First-principles data

Task: estimate the r²SCAN ΔSCF result for Mg on Si's site next to interstitial Na in α-quartz SiO2 [P3221] (charge -1, atom: O with 1 Si at 1.56 Å, 1 Mg at 1.93 Å and 1 Na at 2.14 Å, 1.9 Å from the defect) (remark: such values missed their lab check).
Answer: core-level O 1s binding-energy shift (relative to the perfect crystal) -3.08 eV, initial-state part of the O 1s shift (relative to the perfect crystal) -2.90 eV and final-state (screening) part of the O 1s shift (relative to the perfect crystal) -0.18 eV

Task: estimate the r²SCAN molecular dynamics result for the recoil ejection of Hf from the surface of amorphous HfO₂ after 0.8 per nm² O-to-2 Cl replacements on the bare surface (kick along the outward normal to the Hf atom, which has 5 Hf-O and 1 Hf-Cl bonds to the surface and lies 1.50 Å below the highest atom, 1.19 nm² cell at 0 K, one trajectory after a recoil of 18.69 eV, the departing fragment being the kicked atoms with any ligands that hung on them, less any that have broken away) (remark: a learned potential made the glass).
Answer: rise of the departing fragment (at 13.25 fs) 0.58 Å, rise of the departing fragment (at 24.26 fs) 1.03 Å, rise of the departing fragment (at 38.77 fs) 1.56 Å, rise of the departing fragment (at 52.04 fs) 2.01 Å, rise of the departing fragment (at 68.91 fs) 2.54 Å and rise of the departing fragment (at 86.86 fs) 3.01 Å